Simulation summary

- atom of titanium in place of silicon at the coincidence boundary between Si-terminated (111) CoSi2 and N-terminated (0001) TaN of the WC structure type, area per solute 0.86 nm², supercell with 7:12 surface cells, rotation angle 10.9°, in-plane strains in TaN of -2.2% and -2.2%: DFT (r2SCAN) (remark: not checked against measurements; an idealized interface, with no sites tried inside the TaN; a lower structure may exist; the clean interface may be only metastable; the conductor would break within itself first; the fracture surfaces are metastable) surface segregation energy of a substitutional solute from bulk CoSi2 onto the CoSi2 fracture surface (< 0 when bound) -0.29 eV